Simulation summary

- tetragonal YSc3In3N7 (I4mm): PBE lowest optical phonon at the zone centre (negative if imaginary) 73.26 cm⁻¹
- orthorhombic niobium pentoxide (Pmm2), -0.8% (010) biaxial strain: PET-OMat-S (machine-learned potential) energy relative to the unstrained cell 2.114 meV/atom, mean in-plane stress, positive in tension -3.349 GPa